Calculated properties

Calculations on an O atom (bonded to 1 Ga and 2 Zn; 3.93 Å from the defect) at an O vacancy (charge +2; the missing O was bonded to 3 In and 1 Ga; nearest metals Ga at 2.1 Å, In at 2.3 Å, In at 2.4 Å, In at 2.5 Å and Zn at 3.1 Å) in non-crystalline InGaZnO₄ with DFT-r2SCAN (remark: not checked against measurements; a learned potential made the glass; includes a lasting rearrangement of the glass; without the cell's charged background, about 0.2 eV higher per unit of positive charge; with the core hole its sign may differ) yield an O 1s binding energy shift in the initial-state approximation, relative to the O mean in the pristine film of -0.09 eV and an initial-state O 1s core-level shift (CLS) from the same atom's binding energy in the pristine structure of 0.45 eV.
Calculations on an O atom (neighbours In at 2.11 Å (which has 4 O), In at 2.19 Å (6 O), In at 2.27 Å (6 O), In at 2.45 Å (5 O); 2.59 Å from the defect) at an O vacancy (charge +2; the missing O was bonded to 3 In; nearest metals In at 2.3 Å, In at 2.5 Å, In at 2.6 Å, In at 2.6 Å and Ga at 3.5 Å) in a-InGaO (In:Ga = 3:1) with DFT-r2SCAN (remark: not checked against measurements; a learned potential made the glass; without the cell's charged background, about 0.2 eV higher per unit of positive charge; with the core hole its sign may differ) yield an O 1s binding energy shift in the initial-state approximation, relative to the O mean in the pristine film of 0.54 eV and an initial-state O 1s core-level shift (CLS) from the same atom's binding energy in the pristine structure of 0.45 eV.
Calculations on an O atom (bonded to 3 In and 1 Ga; 3.54 Å from the defect) at interstitial H (charge +1; as a hydroxyl; nearest metals Zn at 2.5 Å, Zn at 2.5 Å, In at 2.5 Å, Ga at 2.8 Å and Ga at 2.8 Å) in a-In–Ga–Zn–O with cation ratio In:Ga:Zn = 4:2:3 with DFT-r2SCAN (remark: not checked against measurements; a learned potential made the glass; without the cell's charged background, about 0.2 eV higher per unit of positive charge; with the core hole its sign may differ) yield an O 1s binding energy shift in the initial-state approximation, relative to the O mean in the pristine film of 0.59 eV and an initial-state O 1s core-level shift (CLS) from the same atom's binding energy in the pristine structure of 0.06 eV.